According to AM05, a neutral Cs vacancy defect (Vac_Cs) in CsBe2I5 (C2) (32-atom supercell) (remark: doubtful: the moment doesn't fit the electron count, so bands are partly filled on this k-mesh) has a total magnetic moment per cell of 0.862 Bohr magnetons and a largest atomic spin magnetic moment of 0.070 Bohr magnetons.
At the HLE17 level, a neutral Nb vacancy defect (Vac_Nb) in AlHfNbO6 (P4_2nm) (36-atom supercell) shows a total magnetic moment per cell of 5.002 Bohr magnetons and a largest atomic spin magnetic moment of 1.040 Bohr magnetons.
At the PBEsol level, a neutral O interstitial in Ba2LaFeO6 (Fm-3m) (30-atom cell) (remark: not the ground state) shows a total magnetic moment per cell of 9 Bohr magnetons and a largest atomic spin magnetic moment of 2.297 Bohr magnetons.
At the OFR2 level, a Mo-on-Nb substitution (Mo_Nb) in Ba2LaNbO6 (R-3) (1-in-4 replacement) shows a total magnetic moment per cell of 1.001 Bohr magnetons and a largest atomic spin magnetic moment of 0.720 Bohr magnetons.
According to PBEsol, a neutral Cd vacancy defect (Vac_Cd) in MgCdZnS3 (Cm) (36-atom supercell) (remark: doubtful: the moment doesn't fit the electron count, so bands are partly filled on this k-mesh) has a total magnetic moment per cell of 1.801 Bohr magnetons and a largest atomic spin magnetic moment of 0.229 Bohr magnetons.
At the PBEsol level, a Ta-on-Hf substitution (Ta_Hf) in ordered Hf0.5Zr0.5O2 (P-4m2) (doped with 25% tantalum and biaxially strained by +1.2% in the (001) plane) (remark: doubtful: the moment doesn't fit the electron count, so bands are partly filled on this k-mesh) shows a total magnetic moment per cell of 0.656 Bohr magnetons and a largest atomic spin magnetic moment of 0.461 Bohr magnetons.
At the HSE06 level, a neutral Y vacancy defect (Vac_Y) (site 1 of 2) in La3Y2LuO9 (P3m1) (30-atom supercell) shows a total magnetic moment per cell of 3 Bohr magnetons.
At the r2SCAN+rVV10 level, a Cu-on-Cd substitution (Cu_Cd) (site 3 of 4) in Cd4HgZnSe6 (P3m1) (1-in-16 replacement) (remark: doubtful: the moment doesn't fit the electron count, so bands are partly filled on this k-mesh) shows a total magnetic moment per cell of 0.556 Bohr magnetons and a largest atomic spin magnetic moment of 0.180 Bohr magnetons.